Simulation summary

When Ba3GaTe4Cl (space group I4/mcm, tetragonal) is calculated with r2SCAN+rVV10, the volume is 34.8 Å³ per atom. When the platinum oxide PtO2 (space group Pa-3, cubic) is calculated with B3LYP, the energy of formation is -0.49 eV per atom. In experiments on PtO2 (phase not stated), the formation enthalpy is -134 kJ/mol (298 K). We ran GGA-PBEsol on the cesium rubidium palladium germanide CsRbPdGe2 (space group P-1, triclinic) and found that its density is 5.02 g/cm³, its energy above competing phases is 120 meV/atom and its states at Fermi level is 0.50 per eV per atom. When TiPd3 intermetallic (space group P6_3/mmc, hexagonal) is calculated with DFT-LDA, the net moment is 0.00 μB per atom. We ran r2SCAN+rVV10, with faces that a learned potential relaxed and DFT didn't on ZrSnSeS2 (space group Pnma, orthorhombic) and found that its formation energy of a 5 nm particle, from slabs that a learned potential relaxed and DFT didn't is -1.177 eV per atom. When LaY(BO3)2 (space group Pmc21) is calculated with PBEsol, at the ground state's structure, the estimated depth of Ce³⁺'s 5d level below the conduction band is 0.06 eV. When MgNiO2 (space group C2/m) is calculated with r2SCAN+U, the energy of formation is -2.15 eV per atom. We ran HSE on AlGeTe (space group R-3m) and found that its calculated band gap is 1.16 eV. When Ni2Pd2Pt intermetallic (space group R-3m, rhombohedral) is calculated with r²SCAN, the bulk modulus is 196 GPa. We ran the study of a defect (r2SCAN+rVV10, against HSE06's band edges) on a tin substitutional on antimony (Sn_Sb) in BiSbO3 (space group P2_1/c, monoclinic) and found that its defect's formation energy in mid-gap, under the growth that favours it is 1.16 eV. We ran r2SCAN+rVV10, with faces that a learned potential relaxed and DFT didn't on the potassium gallium sulfide KGaS2 (space group I-42d, tetragonal) (face: (0 0 1)) and found that its formation energy of a 5 nm particle, from slabs that a learned potential relaxed and DFT didn't is -1.093 eV per atom. We ran a learned potential, on slabs that it relaxed and DFT didn't on CaCu2O4 (space group Ccce) and found that its mean surface energy of the equilibrium shape, from slabs that a learned potential relaxed and DFT didn't is 0.68 J/m², its share of the equilibrium shape on its main form of face, from slabs that a learned potential relaxed and DFT didn't is 77 %, its flatness of the equilibrium shape, from slabs that a learned potential relaxed and DFT didn't is 1.56, its elongation of the equilibrium shape, from slabs that a learned potential relaxed and DFT didn't is 1.55 and its sphericity of the equilibrium shape, from slabs that a learned potential relaxed and DFT didn't is 0.76. We ran r2SCAN+rVV10 on the (001) surface of Cs4Li3TaAs4 (space group I-42m) and found that its ionization potential is 1.28 eV. When KLiPt4Al8 (space group R-3m) is calculated with r²SCAN, the shear modulus is 38 GPa and the Young's modulus is 98 GPa. When a (10-14) slab of potassium yttrium telluride KYTe2 (space group R-3m, rhombohedral) is calculated with r2SCAN+rVV10, the ionization potential is 4.79 eV. When the (01-2) surface of LiZn3InS5 (space group P1) is calculated with r2SCAN+rVV10, the surface energy is 0.69 J/m².